beta-BaV₂P₄O₁₄(010) slab, top layer a half layer of Ba, then O
functional: r²SCAN+U
moment within spheres of topmost atoms (V): 1.51 μB